Calculated properties

| compound | case | functional | remark | solution energy (taking up NH3 and giving off H2O) [eV per N] | magnitude of the change on doping in the vacuum-level step [eV] |
|---|---|---|---|---|---|
| a free-standing (010) film of 6 cation layers cut from polar orthorhombic (Pca21) Hf0.5Zr0.5O2 | polar axis c, Hf and Zr in alternate planes, 2×1 cell, bare, doped with 2 N for O and 1 O vacancy per 53 Å² cell, dopants in the middle layers | LDA on r2SCAN+rVV10 geometries | not checked against measurements; the doped film is only metastable; includes a rearrangement of a face | 2.742 | 0.00 |